Calculated properties

- Mg$_{4}$I$_{5}$Br$_{3}$, two-dimensional structure: DFT (PBEsol) (remark: doubtful: the cell and its end members may not have kept one structure) mixing enthalpy ΔH$_{mix}$ with respect to MgI$_{2}$ and MgBr$_{2}$ in the same 2D structure 10.17 meV per atom